{"formula": "SiO₂ glass of ordinary density modelled by the bond-switching method", "case": "one HCl molecule, most stable location in one simulation box, center-to-nearest-atom distance in undisturbed glass: 3.26 Å, shortest contact: H···O 2.01 Å", "xc": "r²SCAN+rVV10", "remark": "not checked against measurements; the glass is a bond-switching model", "insertion energy (from the gas phase, negative when bound) [eV]": -0.46, "ZPE correction to E_sol [eV]": 0.05}